formula; system; theory; remark; outward kinetic energy left to the TiF once it has escaped (estimated after a recoil of 8.526 eV) [eV]; outward kinetic energy left to the TiF once it has escaped (estimated after a recoil of 8.995 eV) [eV]; outward kinetic energy left to the TiF once it has escaped (estimated after a recoil of 11.86 eV) [eV]
initially bare TiN(100), then modified (added F: 2.8 per nm²); recoil ejection of TiF from the surface, kick along the outward normal to the group TiF as a whole, which has 5 Ti-N bonds to the surface and whose Ti lies 1.82 Å below the highest atom, 0.71 nm² cell at 0 K; r²SCAN molecular dynamics; not checked against measurements; 0.05; 0.46; 3.30